Computed values

Crystal  Case  Functional  Remark  Result
vacuum-separated HfO2 (111) slab containing 3 cation layers and constructed from the monoclinic structure (space group P21/c)  lateral cell dimensions optimized, as-cut areas used, no adsorbates  r²SCAN+rVV10  this method missed its lab check  relative change in interlayer spacing from the bulk value for cation layers 1 and 2 (layer 1 at the surface, mean of the two faces) 1.5 %
free-standing (110) slab of tetragonal (P42/nmc) ZrO2 with 8 cation layers  hkl in the 3.6 × 3.6 × 5.2 Å cell setting, 2 H2O/26 Å² adsorbed on each face  r²SCAN+rVV10  not checked against measurements  relative change in interlayer spacing from the bulk value for cation layers 1 and 2 (layer 1 at the surface, mean of the two faces) 0.0 %; relative change in interlayer spacing from the bulk value for cation layers 2 and 3 (layer 1 at the surface, mean of the two faces) -0.1 %; relative change in interlayer spacing from the bulk value for cation layers 3 and 4 (layer 1 at the surface, mean of the two faces) 0.1 %; relative change in interlayer spacing from the bulk value for cation layers 4 and 5 (layer 1 at the surface, mean of the two faces) 0.0 %
unsupported 4-cation-layer (001) slab cleaved from ferroelectric o-Hf0.5Zr0.5O2 (Pca21)  polarization along c, alternating Hf and Zr planes, 1 F⁻ adsorbed on the positive surface and as many O replaced by F on the negative surface per 26 Å² cell  r²SCAN+rVV10  not checked against measurements  interlayer relaxation between cation layers 1 and 2 relative to the bulk (numbered from the positive polar surface) -5.7 %; interlayer relaxation between cation layers 2 and 3 relative to the bulk (numbered from the positive polar surface) -0.1 %; interlayer relaxation between cation layers 3 and 4 relative to the bulk (numbered from the positive polar surface) -1.5 %
free-standing rock-salt (Fm-3m) MgO(100) slab with 8 cation layers  2×2 slab, +1 O (as peroxide) per surface per 35 Å² cell  r²SCAN+rVV10  not checked against measurements  relative change in interlayer spacing from the bulk value for cation layers 1 and 2 (layer 1 at the surface, mean of the two faces) 2.2 %; relative change in interlayer spacing from the bulk value for cation layers 2 and 3 (layer 1 at the surface, mean of the two faces) -0.1 %; relative change in interlayer spacing from the bulk value for cation layers 3 and 4 (layer 1 at the surface, mean of the two faces) 0.1 %; relative change in interlayer spacing from the bulk value for cation layers 4 and 5 (layer 1 at the surface, mean of the two faces) 0.0 %
isolated slab of 7 cation layers cleaved from bulk Fm-3m fluorite CeO2 parallel to (100)  clean surface  r²SCAN+rVV10  this method missed its lab check  relative change in interlayer spacing from the bulk value for cation layers 1 and 2 (layer 1 at the surface, mean of the two faces) 1.2 %; relative change in interlayer spacing from the bulk value for cation layers 2 and 3 (layer 1 at the surface, mean of the two faces) 0.3 %; relative change in interlayer spacing from the bulk value for cation layers 3 and 4 (layer 1 at the surface, mean of the two faces) 0.1 %
free-standing α-Al2O3(10-10) thin film (corundum, R-3c, 12 cation layers)  hkl in the 4.8 × 4.8 × 13.0 Å cell setting, 6 HF/62 Å² adsorbed on each face  r²SCAN+rVV10  not checked against measurements  relative change in interlayer spacing from the bulk value for cation layers 1 and 2 (layer 1 at the surface, mean of the two faces) 4.4 %; relative change in interlayer spacing from the bulk value for cation layers 2 and 3 (layer 1 at the surface, mean of the two faces) -1.6 %; relative change in interlayer spacing from the bulk value for cation layers 3 and 4 (layer 1 at the surface, mean of the two faces) 1.1 %; relative change in interlayer spacing from the bulk value for cation layers 4 and 5 (layer 1 at the surface, mean of the two faces) -0.5 %; relative change in interlayer spacing from the bulk value for cation layers 5 and 6 (layer 1 at the surface, mean of the two faces) 0.3 %; relative change in interlayer spacing from the bulk value for cation layers 6 and 7 (layer 1 at the surface, mean of the two faces) -0.1 %
substrate-free ultrathin film of anatase-type TiO2 (parent space group I41/amd, (112) orientation, 6 cation layers)  each surface carrying 3 added HF per 29 Å²  r²SCAN+rVV10  not checked against measurements  relative change in interlayer spacing from the bulk value for cation layers 1 and 2 (layer 1 at the surface, mean of the two faces) 0.1 %; relative change in interlayer spacing from the bulk value for cation layers 2 and 3 (layer 1 at the surface, mean of the two faces) 0.4 %; relative change in interlayer spacing from the bulk value for cation layers 3 and 4 (layer 1 at the surface, mean of the two faces) 0.1 %
unsupported (10-10) nanosheet of 6 cation layers taken from the wurtzite polymorph of AlN (P6_3mc)  2×1 slab, coverage of 1 NH3 per 31 Å² on each face  r²SCAN+rVV10  not checked against measurements  relative change in interlayer spacing from the bulk value for cation layers 1 and 2 (layer 1 at the surface, mean of the two faces) 0.1 %; relative change in interlayer spacing from the bulk value for cation layers 2 and 3 (layer 1 at the surface, mean of the two faces) -0.1 %; relative change in interlayer spacing from the bulk value for cation layers 3 and 4 (layer 1 at the surface, mean of the two faces) 0.0 %